Simulation summary

monoclinic BiSb₂Se₅ (P2₁/m)
functional: r²SCAN+rVV10
magnetic moment: 0.00 μB per atom

triclinic Zn₆O₅ (P-1)
functional: r2SCAN
magnetic moment: 0.00 μB per atom

monoclinic SnSi₆ (P2₁/m)
functional: r2SCAN
magnetic moment: 0.00 μB per atom

tetragonal GaCuSc₂LiH (P4/nmm)
functional: r2SCAN
magnetic moment: 0.00 μB per atom

orthorhombic AuCu₂Ge (Pmn2₁)
functional: r2SCAN
magnetic moment: 0.00 μB per atom

orthorhombic Fe₅Mn₃B₄ (Cmmm)
functional: r2SCAN
magnetic moment: 0.00 μB per atom

triclinic Cr₂PdSe₄ (P-1)
functional: r²SCAN+rVV10
magnetic moment: 0.00 μB per atom

hexagonal InBaNaTeO₆ (P-6c2)
functional: r2SCAN
magnetic moment: 0.00 μB per atom

rhombohedral BiRaO₃ (R3)
functional: r2SCAN
magnetic moment: 0.00 μB per atom

FeAl2Si2 (C2/m)
functional: r2SCAN
magnetic moment: 0.00 μB per atom

orthorhombic SnBiBaF₇ (P2₁2₁2₁)
functional: r2SCAN
magnetic moment: 0.00 μB per atom

CrOsO4 (P2/c)
functional: r²SCAN+U
magnetic moment: 0.00 μB per atom